{"formula": "CsPN2", "sg": "C2/c", "xc": "r2SCAN", "net spin moment [Bohr magnetons per atom]": 0.00}
{"formula": "gadolinium nickel chloride (Gd2Ni2Cl)", "sg": "P63/mmc", "xc": "r2SCAN+rVV10", "net spin moment [Bohr magnetons per atom]": 0.00}